Simulation summary

We ran DFT-r2SCAN on Ga2BNP2 [Cm] (remark: without LO-TO splitting) and found that its top optical phonon is 885 cm-1.
When Sc3Hf2ZrIr6 [C2/m] is calculated with N12 (remark: doubtful: it includes the strain energy of another functional's geometry), the energy of mixing from ScHfIr2 and ScZrIr2 in the Cmmm structure is 0.270 meV/atom.
We ran vdW-DF on CuBS2 [I-42d] (-1% uniaxial deformation along [110]) and found that its volume is 15.3 Å³/atom.
When InGe [P4/mmm] is calculated with TPSS, the density of states within about 0.2 eV of the Fermi level is 0.496 states/eV per atom and the mean Fermi velocity is 12.01 10⁵ m/s.
When Bi2CdZn3P2N8 [P1] is calculated with DFT-PBEsol (remark: without LO-TO splitting), the top optical phonon is 917 cm-1.
We ran DFT-r2SCAN on Ga5AgTa2 [P4/mmm] and found that its volume is 16.2 Å³/atom.
We ran DFT-r2SCAN on GaAgMg2Te4 [I-42m] (+3% uniaxial deformation along [001]) (remark: without LO-TO splitting) and found that its top optical phonon is 261 cm-1.
When Cd3Sb2 [P-3m1] is calculated with PET-MAD-S 1.6 (machine-learned potential), the shear modulus (Hill average) is 8.61 GPa, the Young's modulus (Hill average) is 24.27 GPa, the elastic constant C11 is 63.81 GPa, the elastic constant C12 is 44.70 GPa, the elastic constant C13 is 26.60 GPa and the elastic constant C33 is 79.35 GPa.
We ran PET-MAD-S 1.6 (machine-learned potential) on PbSn2Si5 [P-42m] (-1.5% uniaxial deformation along [001]) and found that its volume is 25.9 Å³/atom.
When LaGa2Sb [P4/mmm] is calculated with DFT-r2SCAN, the calculated band gap is 0.00 eV.
We ran GFN1-xTB (tight binding) on W6Ta [R-3m] and found that its elastic constant C44 is 129.1 GPa, its Poisson's ratio (Hill average) is 0.296, its longitudinal speed of sound in a polycrystal is 5.333 km/s, its transverse speed of sound in a polycrystal is 2.868 km/s and its elastic Debye temperature is 373.7 K.
We ran r2SCAN+SOC on TaAu [P4/nmm] (remark: doubtful) and found that its density of states within about 0.2 eV of the Fermi level is 0.720 states/eV per atom.
We ran HISS+SOC on L12 Rh3Ta and found that its density of states within about 0.2 eV of the Fermi level is 0.291 states/eV per atom and its mean Fermi velocity is 7.465 10⁵ m/s.
We ran DFT-r2SCAN on CuAt [F-43m] and found that its volume is 30.4 Å³/atom.
We ran DFT-HSE06 on TaCoCu4 [F-43m] (on the lattice of TaIrCu4) (remark: without LO-TO splitting) and found that its top optical phonon is 388 cm-1.
When MgCaLi2Br4Cl2 [P1] is calculated with r2SCAN+D3(BJ) (remark: doubtful), the hole mass (harmonic mean over directions) is 1.929 m_e.